DFT results

Compound & Space group & Case & Theory & Result \\
\hline
AuZn2Sn2 & #37 & +1.5% uniaxial strain along [010] & PBE & first-shell Au bond distance (max.) 2.888 Å; mean ε_trans -0.557 % \\
AuIn4 & #12 & +1% biaxial strain in the (100) plane & PBEsol & first-shell Au bond distance (max.) 2.814 Å; strain component in the direction normal to (100) -1.055 % \\